Computed values

Q: What does rVV10 give for a sheet of rhombohedral ScHCl (R-3m, No. 166) (3 layers)?
A: The computed band gap Eg is 0.00 eV.

Q: What does MS-B86bl give for trigonal ordered In0.5Al0.5P0.25As0.75 (P3m1, No. 156)?
A: The computed band gap Eg is 0.85 eV.